Simulation summary

When a Ga atom (bonded to 4 O; 3.23 Å from the defect) at an O vacancy holding one H (charge -1; as H on metal; the missing O was bonded to 2 In and 1 Ga; nearest metals In at 1.8 Å, In at 2.1 Å, Ga at 2.1 Å, In at 3.7 Å and Ga at 3.7 Å) in amorphous In-Ga oxide (In:Ga = 1:1) is calculated with LAK on r²SCAN geometries (remark: such values missed their lab check; a learned potential made the glass; metals trap two of the electrons, and in HSE06 such forms are almost never as stable as charge +1), the quadrupole interaction constant C_Q of the ⁷¹Ga nucleus is -18.8 MHz.
When the recoil ejection of F from the surface of tungsten (110) (clean starting surface, added fluorine coverage 4.7 nm⁻²) (T = 0 K, cell area A = 0.85 nm², outward recoil ⊥ surface, outermost F bound to 2 substrate W atoms) is calculated with r²SCAN molecular dynamics (remark: this method missed its lab check on differences between elements' cohesive energies; the fragment may still share charge with the slab where its flight was stopped; may be off, as the trajectory didn't conserve energy well), the minimum recoil energy for ejection is 5.53 eV and the threshold recoil energy normalized to the frozen-atom removal energy is 1.02.